First-principles data

formula & space group & method & result \\
\hline
Pb2Mn7O9 & Imm2 & r2SCAN+U & formation energy -1.79 eV/atom \\
cubic HfTa3C4 & Pm-3m & DFT-r2SCAN & density 14.02 g/cm³; energy above competing phases 10 meV/atom; cohesive energy 8.39 eV/atom; states at Fermi level 0.27 per eV per atom \\